Ni adatom on freestanding h-BN monolayer with one B vacancy and 3 O substituents on its rim by RPBE on r²SCAN+rVV10 geometries (remark: the same calculation in r2SCAN+rVV10 missed its lab check) → binding energy at the most stable site, relative to the free atom (positive = bound) -0.09 eV, energy at the most stable site relative to an adatom on the pristine sheet 0.52 eV
one Fe atom on a free-standing 1H-WS2 monolayer with an S tetravacancy, two adjacent sites vacant in both the top and bottom faces by r²SCAN+rVV10 (remark: this method missed its lab check) → binding energy at the most stable site, relative to the free atom (positive = bound) 4.08 eV, transition-state energy for penetration relative to the free atom -1.75 eV, energy at the most stable site relative to bulk Fe 0.80 eV, ΔETS for passing through the sheet (ref. bulk Fe) 3.13 eV, energy at the most stable site relative to an adatom on the pristine sheet -2.43 eV, transition-state energy for passing through the sheet, relative to an adatom on the pristine sheet -0.10 eV
one Mo atom on suspended single-layer 1H-WS2 with a vacancy cluster of one W plus its six nearest-neighbour S atoms by r²SCAN+rVV10 (remark: this method missed its lab check; the empty opening is metastable) → binding energy at the most stable site, relative to the free atom (positive = bound) 6.75 eV, transition-state energy for penetration relative to the free atom -6.41 eV, energy at the most stable site relative to bulk Mo -0.76 eV, ΔETS for passing through the sheet (ref. bulk Mo) -0.42 eV, energy at the most stable site relative to an adatom on the pristine sheet -5.94 eV, transition-state energy for passing through the sheet, relative to an adatom on the pristine sheet -5.60 eV
single Sc adatom on freestanding graphene with a divacancy passivated by 4 H atoms, one per edge atom by rev-vdW-DF2 on r²SCAN+rVV10 geometries (remark: the same calculation in r2SCAN+rVV10 missed its lab check) → binding energy at the most stable site, relative to the free atom (positive = bound) 2.56 eV, transition-state energy for penetration relative to the free atom -1.74 eV, energy at the most stable site relative to an adatom on the pristine sheet -1.01 eV, transition-state energy for passing through the sheet, relative to an adatom on the pristine sheet -0.20 eV